Simulation summary

Compound	Symmetry	System	Theory	Remark	Energy relative to the Cmm2 order [meV/atom]
In2Ga2PAs3	Cmm2	P1 order with 67% unlike pairs	HSE03	doubtful: it includes the strain energy of another functional's geometry	0.548
Ga2In2P3As	Cc	-	DFT (r2SCAN)	-	6.748
Li3NbS2Se2	Cc	Cc order with 67% unlike pairs	DFT (PBEsol)	doubtful: a label or description may not fit the structure that was computed	0.730
V2MoO8	P1	Cm order	hybrid DFT (HSE06)	doubtful: it includes the strain energy of another functional's geometry	17.11
InGa3P2Sb2	Cc	-	hybrid DFT (HSE06)	doubtful: it includes the strain energy of another functional's geometry	6.226